GaO (space group Imm2, #44) by r²SCAN => theoretical density 4.65 g/cm³, formation energy with respect to competing phases 37 meV per atom, E$_{coh}$ per atom 4.57 eV atom⁻¹
Ag$_2$Sr$_5$O$_8$ (space group I4/mmm, #139) by r²SCAN => theoretical density 5.78 g/cm³, formation energy with respect to competing phases -12 meV per atom, E$_{coh}$ per atom 4.62 eV atom⁻¹